SiO₂ on (001)-oriented Si, Si dangling bond (backed by three O) with added F (charge 0; 2.9 Å into the amorphous SiO2 from the interface; nearest its centre are F at 0.8 Å, Si at 0.8 Å and O at 2.0 Å) in a stack
functional: PBEsol on HSE06 geometries
remark: atoms' shifts narrowly missed their lab check; one small model of the interface
initial-state O 1s binding energy shift due to the defect, for a single atom 4.2 Å from the defect centre: 0.07 eV
initial-state O 1s binding energy shift due to the defect, for a single atom 4.4 Å from the defect centre: 0.02 eV

reaction Ta((CH3)3CN)(NH3)* → Ta((CH3)3CN)(NH2)* + H* on N-terminated ε-TaN(10-11)
functional: RPBE//rev-vdW-DF2
remark: this method puts whole depositions too far uphill
reaction energy with each species adsorbed separately: -1.70 eV

amorphous indium gallium zinc oxide with an atomic ratio of In:Ga:Zn = 2:1:2, O atom (bonded to 2 Ga and 2 Zn; 3.01 Å from the defect) at interstitial H (charge +1; as a hydroxyl; nearest metals In at 2.5 Å, Ga at 2.7 Å, In at 2.7 Å, In at 2.9 Å and Ga at 2.9 Å)
functional: DFT (r2SCAN)
remark: such values missed their lab check; a learned potential made the glass
oxygen-17 quadrupolar coupling C_Q: 3.80 MHz
η (EFG): 0.72

bare W(110), C atom (bonded to 3 H and N; one of 3 alike) of intact adsorbed NMe3, coverage 0.88 per nm²
functional: RPBE ΔSCF on r2SCAN+rVV10 geometries
remark: not checked against measurements
core-level C 1s binding-energy shift (relative to C bonded to 3 H and N in gaseous NMe3, after adding the adsorbate-free surface's work function): -0.87 eV

cubic MgO (100) slab model (rock salt, Fm-3m, 8 cation layers, no substrate), 2×2 lateral supercell (A = 35 Å²), top and bottom surfaces each carrying 2 HCl
functional: PBEsol on r2SCAN+rVV10 geometries
remark: not checked against measurements; sensitive to the arrangement of H
vacuum-level difference ΔE_vac between the two sides (absolute value): 1.53 eV

wurtzite GaN with Mg on 4.17% of the cation sites and Si on 4.17% of the cation sites, stress-free, one quasi-random Ga44Mg2Si2N48 cell, single domain
functional: DFT (PBEsol)
remark: not checked against measurements
stiffness coefficient C11: 339 GPa
stiffness coefficient C12: 127 GPa
stiffness coefficient C13: 93 GPa
stiffness coefficient C33: 374 GPa
stiffness coefficient C44: 91 GPa

Al at the Σ3 (111)[1-10] symmetric tilt grain boundary in bcc Mo, one solute atom per 0.69 nm²
functional: RPBE
remark: only its sign in r2SCAN was checked against measurements
Rice-Wang embrittlement energy per solute atom, signed negative for embrittlers and positive for cohesion enhancers, solute at its lowest-energy site on either fracture surface: -0.42 eV

gaseous MoH(CO), name: carbonylhydridomolybdenum
functional: ωB97M-V without VV10//ωB97X-D3(BJ)
μ: 2.89 D

amorphous InGaZnO4 (cooled at 270 K/ps), O atom (bonded to 2 In and 2 Zn at 1.91 to 2.34 Å), defect-free, quenched sample 5
functional: HSE06 on r2SCAN geometries
remark: such values missed their lab check; a learned potential made the glass
oxygen-17 quadrupolar coupling C_Q: 3.95 MHz

the reaction CH3C(C)C(CH)CH2* → CH3C(C)C(C)CH2* + H* on Ru(10-15)
functional: r2SCAN+rVV10//rev-vdW-DF2
remark: not checked against measurements
reaction energy with each species adsorbed separately: -0.87 eV

gaseous Mo(N(CH3)2)3(OSiH3)
functional: r2SCAN-D4//ωB97X-D3(BJ)
E(triplet) − E(singlet): 10.9 kJ mol⁻¹

Si at the coincidence-site interface formed by joining Mo(110) to Ru(0001), A = 1.05 nm² per solute, coincidence lattice of 15:16 surface meshes, azimuthal rotation 24.7°, Ru strained by 3% and 0.9%
functional: RPBE
remark: the same calculation in r2SCAN missed its lab check; an idealized interface, with no sites tried inside the Ru
Δ(2γ_int) per solute atom in the Rice-Wang model, solute on the Mo fracture surface (negative = embrittling): -0.52 eV

oxygen vacancy (V_O) close to the interface between amorphous Al₂O₃ and amorphous SiO₂, site in the amorphous Al₂O₃ film, 2.1 Å off interface 2, CN = 3 (Al)
functional: DFT (r2SCAN)
remark: one site in one model; the same calculation in HSE06 missed its lab check
defect effective U parameter centered on charge state -1: 0.10 eV

unimolecular decomposition of the free AlFCl cation to F + AlCl⁺
functional: ωB97M-V//ωB97X-D3(BJ)
remark: not checked against measurements
ΔE of dissociation at 0 K: 5.61 eV

nitrogen ingress at the (110) face of rhodium, 1.6 × 10¹⁴ N atoms/cm², migration from the most favorable site no deeper than 2.15 Å to the most favorable one 2.15–4.3 Å deep
functional: BEEF-vdW on rescaled rev-vdW-DF2 geometries
remark: run without spin, though it may be magnetic
overall activation barrier E_a (not ZPE-corrected): 2.16 eV

amorphous indium gallium zinc oxide with an atomic ratio of In:Ga:Zn = 1:3:2, O atom (neighbours Ga at 1.90 Å (which has 3 O), Ga at 1.92 Å (5 O), Zn at 2.04 Å (4 O); 3.08 Å from the defect) at an O vacancy holding one H (charge 0; as H on metal; the missing O was bonded to 2 Ga and 1 Zn; nearest metals Ga at 1.6 Å, Ga at 1.9 Å, Zn at 2.2 Å, Ga at 3.2 Å and Ga at 3.3 Å)
functional: HSE06 on r2SCAN geometries
remark: not checked against measurements; a learned potential made the glass; this form is never the stable one in HSE06
one-third of the trace of the ¹⁷O hyperfine tensor: -48.8 MHz
principal ¹⁷O HFCC (smallest in magnitude): -32.1 MHz
oxygen-17 principal hyperfine parameter A of intermediate magnitude: -32.2 MHz
principal ¹⁷O hyperfine coupling constant of largest magnitude: -82.2 MHz

gas-phase reaction InEt2(hmds) + HF → InEtF(hmds) + C2H6, hmds: bis(trimethylsilyl)amido
functional: PBE0-D3(BJ)
absolute wavenumber of the transition state's imaginary normal mode: 854 1/cm
length of the F-H bond being cleaved at the first-order saddle point: 1.114 Å
length of the In-C bond being cleaved at the first-order saddle point: 2.362 Å
forming C-H bond length in the transition state: 1.471 Å
forming In-F bond length in the transition state: 2.301 Å

clean Cu(111), reaction MoO2Cl* → MoO2* + Cl* (further dissociation; following MoO2Cl2 → MoO2Cl* + Cl*; the grafted Mo is bonded to three Cu of the surface), lateral cell area of 0.88 nm²
functional: transition-state theory on r2SCAN+rVV10
remark: not checked against measurements
log10 of the rate constant in s⁻¹ at 100 °C: -0.8
log10 of the rate constant in s⁻¹ at 200 °C: 2.1
log10 of the rate constant in s⁻¹ at 300 °C: 4.0
log10 of the rate constant in s⁻¹ at 400 °C: 5.4

the reaction AlH(CH3)Cl* → AlH(CH3)* + Cl* on Al-terminated Al3Ta(110)
functional: RPBE//rev-vdW-DF2
remark: this method puts whole depositions too far uphill
reaction energy with each species adsorbed separately: 0.36 eV

a C vacancy near the interface of SiO2 on 4H-SiC(11-20), 2.2 Å into the 4H-SiC from interface 2, at a site bonded to 4 Si
functional: hybrid DFT (HSE06)
remark: one site in one model; a metastable level; the defect moves or rebonds away from this site; a charge may be bound only by the small cell; this method missed its lab check
position of the -1/-2 charge transition level relative to the valence-band maximum of 4H-SiC: 3.08 eV
ε(-1/-2) relative to the conduction band minimum of 4H-SiC, measured downward: 0.05 eV
-1/-2 CTL referenced to the VBM of amorphous SiO₂: 5.20 eV
trap depth below the conduction band of amorphous SiO₂, -1/-2 transition: 2.27 eV

amorphous indium gallium zinc oxide with an atomic ratio of In:Ga:Zn = 5:1:3, O atom (of a hydroxyl; neighbours Zn at 2.03 Å (which has 3 O), In at 2.18 Å (5 O), In at 2.36 Å (6 O); H at 1.002 Å; 1.0 Å from the defect) at interstitial H (charge -1; as a hydroxyl; nearest metals Zn at 2.4 Å, In at 2.6 Å, Zn at 2.6 Å, In at 2.7 Å and Zn at 2.9 Å)
functional: DFT (r2SCAN)
remark: such values missed their lab check; a learned potential made the glass; it may ionize in a larger cell; metals trap two of the electrons, and in HSE06 such forms are almost never as stable as charge +1; includes a lasting rearrangement of the glass
oxygen-17 quadrupolar coupling C_Q: -3.96 MHz
η (EFG): 0.48

Ti(NMe2)4 adsorbed on a free monolayer of WSe2, molecular adsorption, coverage 0.66 nm⁻²
functional: r2SCAN+rVV10
remark: not checked against measurements
adsorption energy, defined as E(adsorbate/surface) − E(surface) − E(free adsorbate): -0.68 eV

gas-phase dissociation NI3⁻ → NI2⁻ (as loosely held pieces) + I
functional: ωB97M-V//ωB97X-D3(BJ)
remark: not checked against measurements
ΔE of dissociation at 0 K: 1.02 eV

a free-standing (10-10) film of 6 cation layers cut from α (corundum, R-3c) Al2O3, indexed on a 4.8 × 4.8 × 13.0 Å cell, bare
functional: r2SCAN+rVV10
remark: not checked against measurements
layer-resolved ECoN averaged over both slab faces, cation layer 1 from the surface: 3.9
layer-resolved ECoN averaged over both slab faces, cation layer 2 from the surface: 5.1
layer-resolved ECoN averaged over both slab faces, cation layer 3 from the surface: 5.4

Ge [Fd3̄m, cubic], 60° perfect dislocation, Burgers vector 1/2⟨110⟩, line along ⟨110⟩, glide plane (111), core structure: glide set, with a 5/7 ring and a single period, dipole array with cores 20 Å apart
functional: HSE06 on r2SCAN geometries
remark: this method missed its lab check; the cell has little or no gap, so it may not be converged; bands overlap or are partly filled
highest occupied level relative to the bulk VBM (bulk band gap 0.77 eV): 0.02 eV
lowest unoccupied level relative to the bulk VBM (bulk band gap 0.77 eV): 0.12 eV

an isolated pair of neutral Sr and Tl atoms, lowest electronic state found, classical scattering by the repulsive part of the potential, by centre-of-mass energy
functional: scalar-relativistic LDA
remark: not checked against measurements
diffusion cross-section Q⁽¹⁾ at E = 100 eV: 5.58 Å²
diffusion cross-section Q⁽¹⁾ at E = 300 eV: 3.52 Å²
diffusion cross-section Q⁽¹⁾ at E = 1000 eV: 2.01 Å²
diffusion cross-section Q⁽¹⁾ at E = 3000 eV: 1.10 Å²

zircon-type HfSiO₄, F(O)–B(Si) complex, charge 0, Cs symmetry, local vibrational mode: the 2nd highest of 3
functional: HSE06 at r2SCAN's lattice
remark: its lab check passed, but had no case like this; may lie within the host's longitudinal optical band
vibrational frequency in the harmonic approximation: 1156 1/cm

gas-phase reaction GeMe3(OiPr) → GeMe3(OH) + propene
functional: PBE0-D3(BJ)
remark: not checked against measurements
enthalpy of activation at 298 K (one step): 252.7 kJ mol⁻¹
Δ‡S (one step, 298 K, 1 bar): 8 J/(mol K)

one Au atom on free-standing monolayer 1H-WS2 with a vacancy of one W and three of its S neighbours (cut from the upper face), where it lands from below
functional: r2SCAN+rVV10
q_Bader(Au): -0.14 e
Hirshfeld magnetic moment of Au: 0.01 Bohr magnetons
net spin magnetization: 1 Bohr magnetons
nearest-neighbor Au–W distance: 2.69 Å

wurtzite AlN [P63mc], P on N's site, charge +1, spin 1/2, about C3v symmetry, nucleus: Al with 4 N at 1.90 to 1.91 Å, 3.1 Å from the atom with the most spin
functional: hybrid DFT (HSE06)
remark: the isotropic part lacks core polarization
a_iso(²⁷Al): 6.24 MHz
²⁷Al anisotropic hyperfine constant b (A∥ = a + 2b): 0.21 MHz

NiSi₂ in amorphous form, melt-and-quench structure, atoms held fixed
functional: LDA + Kubo-Greenwood on PBEsol geometries
remark: the same calculation in r2SCAN missed its lab check on glasses; such Si-rich glasses come out far too low; a learned potential made the glass
resistivity at 0 K: 146 μΩ·cm

t-phase ZrO₂ (space group P42/nmc) with 9.38 cation% Y and 9.38 cation% V, no applied stress, one SQS realization with cell contents Zr₂₆Y₃V₃O₆₄
functional: DFT (PBEsol)
remark: not checked against measurements
shortest axis of the pseudocubic unit cell: 5.084 Å
intermediate axis length of the pseudocubic unit cell: 5.112 Å
longest edge of the pseudocubic cell: 5.180 Å